* Fe$_4$CoRhIr$_2$ [No. 166]: DFT-r2SCAN largest atomic moment 3.33 μB, magnetisation 1.99 T, size of the spin polarisation at Fermi level 68 %, lead of parallel spins over the best other order 50 meV per magnetic atom
* GdPd$_5$Ag$_2$ [No. 71]: DFT-r2SCAN (remark: the magnetic order is undecided) largest atomic moment 7.00 μB, magnetisation 0.00 T, size of the spin polarisation at Fermi level 0.0 %, lead of parallel spins over the best other order -1 meV per magnetic atom
* MoBrCl3 [Immm]: HSEsol largest atomic moment 0.80 μB, magnetisation 0.00 T
* KTiO2 [R-3m]: DFT-r2SCAN (remark: the magnetic order is undecided) largest atomic moment 0.67 μB, magnetisation 0.00 T, size of the spin polarisation at Fermi level 0.0 %, lead of parallel spins over the best other order -4 meV per magnetic atom
* Na$_2$Cr$_2$CP$_2$ [No. 139]: r²SCAN+rVV10 (remark: the magnetic order is undecided) largest atomic moment 1.93 μB, magnetisation 0.42 T, size of the spin polarisation at Fermi level 78 %, lead of parallel spins over the best other order 3.7 meV per magnetic atom
* LiMnGe$_2$O$_6$ [No. 15]: DFT-r2SCAN (remark: the magnetic order is undecided) largest atomic moment 3.26 μB, magnetisation 0.44 T, lead of parallel spins over the best other order 0.0 meV per magnetic atom
* chromium tetraphosphide [No. 15]: r²SCAN+rVV10 largest atomic moment 1.42 μB, magnetisation 0.00 T, lead of parallel spins over the best other order -22 meV per magnetic atom
* CrWCl6 [P2/m]: r²SCAN+U largest atomic moment 2.67 μB, magnetisation 0.00 T
* Sr$_2$Fe$_2$O$_5$ [No. 46]: DFT-r2SCAN largest atomic moment 3.76 μB, magnetisation 0.00 T, lead of parallel spins over the best other order -300 meV per magnetic atom; vs expt.: Sr2Fe2O5 (Pnma): ordered moment = 4.5 μB (for Fe, 77 K)
* MgCrAs [No. 129]: DFT-r2SCAN largest atomic moment 3.38 μB, magnetisation 0.00 T, size of the spin polarisation at Fermi level 0.0 %, lead of parallel spins over the best other order -438.4 meV per magnetic atom
* RaNiMn$_2$O$_6$ [No. 12]: DFT-r2SCAN (remark: the magnetic order is undecided) largest atomic moment 2.53 μB, magnetisation 0.34 T, lead of parallel spins over the best other order -30 meV per magnetic atom
* CaCo$_2$Ni$_3$ [No. 191]: DFT-r2SCAN largest atomic moment 1.99 μB, magnetisation 0.79 T, size of the spin polarisation at Fermi level 83 %, lead of parallel spins over the best other order 10.1 meV per magnetic atom